Simulation summary

r2SCAN+SOC gives a neutral Si interstitial in Ba3Ga4Si2 (C2/m) (27-atom cell) a density of electronic states g(E) within roughly 0.4 eV on either side of the Fermi level of 0.384 states/eV per atom.

DFT-LDA predicts that a substitutional arsenic impurity at the sulfur site (As_S) (site 3 of 7) in TaMo₃S₇Se (P3m1) (1 in 28) has a density of electronic states g(E) within roughly 0.4 eV on either side of the Fermi level of 0.199 states/eV per atom.

DFT (r2SCAN) predicts that Mn substituting for Co (site 2 of 2) in Co4Pt5Ni (P4/mmm) (25% Mn) has a density of electronic states g(E) within roughly 0.4 eV on either side of the Fermi level of 0.801 states/eV per atom, a spin polarization ratio near the Fermi energy of -58.49 %, a net magnetic moment of the simulation cell (spin only) of 13.12 μB and a maximum site-projected spin moment of 4.082 μB.

SOGGA gives Ru₂PtAl₃ (Cmmm) a density of electronic states g(E) within roughly 0.4 eV on either side of the Fermi level of 0.386 states/eV per atom.

DFT (r2SCAN) predicts that FeTi₂Si₂ (C2/m) (remark: doubtful: the average over energy may be far from the value at the Fermi level itself, and can even change the other way) has a density of electronic states g(E) within roughly 0.4 eV on either side of the Fermi level of 0.593 states/eV per atom.

AM05 gives YInIr₂O₇ (Imma) a density of electronic states g(E) within roughly 0.4 eV on either side of the Fermi level of 0.459 states/eV per atom.

DFT (r2SCAN) gives a neutral H interstitial in TaNb2Mo5 (I4/mmm) (32-atom cell) a density of electronic states g(E) within roughly 0.4 eV on either side of the Fermi level of 0.514 states/eV per atom.

hybrid DFT (HSE06) gives Ta₂WMoP₄ (P6̄m2) a density of electronic states g(E) within roughly 0.4 eV on either side of the Fermi level of 0.353 states/eV per atom.

optB88-vdW gives a neutral silver-on-cobalt antisite defect (Ag_Co) in Ru₆CoAg (P4/mmm) (32-atom cell) a density of electronic states g(E) within roughly 0.4 eV on either side of the Fermi level of 1.387 states/eV per atom.

r2SCAN+SOC predicts that a neutral hydrogen interstitial (Hᵢ) in La₃Ru₂ (R3̄c) (30-atom cell) (remark: doubtful: the cells may differ in a second way, such as a distortion that only some of them made, so their differences needn't come from the stated change) has a density of electronic states g(E) within roughly 0.4 eV on either side of the Fermi level of 0.548 states/eV per atom.

r2SCAN+rVV10 predicts that a neutral copper-on-ruthenium antisite defect (Cu_Ru) (site 2 of 2) in Ru₂Ni₃CuAl₆ (P4mm) (48-atom cell) has a density of electronic states g(E) within roughly 0.4 eV on either side of the Fermi level of 0.347 states/eV per atom.

hybrid DFT (HSE06) predicts that a neutral Ga-on-Hf antisite in Hf3Zr7Ga3Sb3 (P-62m) (32-atom cell) has a density of electronic states g(E) within roughly 0.4 eV on either side of the Fermi level of 0.477 states/eV per atom.

TM predicts that HfTiMoC₂N (Imm2) has a density of electronic states g(E) within roughly 0.4 eV on either side of the Fermi level of 0.371 states/eV per atom and a formation energy referenced to the Imm2 phases of Hf₂MoC₂N and Ti₂MoC₂N of 2.755 meV atom⁻¹.

DFT (PBEsol) predicts that a neutral hafnium vacancy (V_Hf) (site 1 of 2) in Hf₃NbC₄ (Cmmm) (32-atom cell) (remark: doubtful: the cell's symmetry or starting geometry may have kept it from a lower structure) has a density of electronic states g(E) within roughly 0.4 eV on either side of the Fermi level of 0.244 states/eV per atom.

DFT (r2SCAN) gives La2Zn4Al3Si (C222) a density of electronic states g(E) within roughly 0.4 eV on either side of the Fermi level of 0.262 states/eV per atom.

optPBE-vdW gives Ni₃CuAl₄ (Im3̄m) a density of electronic states g(E) within roughly 0.4 eV on either side of the Fermi level of 0.355 states/eV per atom.